Simulation summary

compound  system  method  remark  isotropic ¹¹⁵In hyperfine coupling [MHz]  principal ¹¹⁵In hyperfine value (smallest in size) [MHz]  principal ¹¹⁵In hyperfine value (middle in size) [MHz]  principal ¹¹⁵In hyperfine value (largest in size) [MHz]
amorphous InGaZnO4 of low density (4.75 g/cm³)  In atom (neighbours O at 2.04, 2.08, 2.19 and 2.28 Å; nearest metal Ga at 2.83 Å; 1.82 Å from the defect) with the most spin in its sphere at an O vacancy (charge +1; the missing O was bonded to 2 In and 1 Ga; nearest metals In at 1.8 Å, Ga at 2.0 Å, Zn at 3.0 Å, In at 3.1 Å and Ga at 3.4 Å)  LAK on r2SCAN geometries  not checked against measurements; a learned potential made the glass; the isotropic part lacks core polarization; this form is never the stable one in HSE06  1763  1673  1678  1937